First-principles data

(SH + H)/Ge(100)-(2×1) with one pair on every dimer and all pairs oriented alike along the row, band of the S-H stretch of weakly hydrogen-bonded SH bonded to Ge (the higher in wavenumber of 2 such; one mode per cell) at the reacting site after the step S-H* + Hf(NMe2)4 → S-Hf(NMe2)3* + HNMe2, cell area 1.3 nm²
functional: PBEsol
remark: the product may have lower forms
wave number (harmonic): 2473 cm^-1

Ir(111) with 0.25 ML of O in fcc hollows, (2×2), gain peak (mostly the C-C stretch of CH bonded to two C and Pt; the higher in wavenumber of 2 such) in the infrared difference spectrum (after less before, reacting groups only, field normal to the surface, 20 cm-1 line width) of the step Pt(MeCp)Me3 → C9H15Pt* + H* (Pt(MeCp)Me3 dissociates at a C-H bond of the ring's methyl), cell area 1.0 nm²
functional: r2SCAN+rVV10
remark: such values missed their lab check in r2SCAN+rVV10; the product may have lower forms
wave number (harmonic): 1495 cm^-1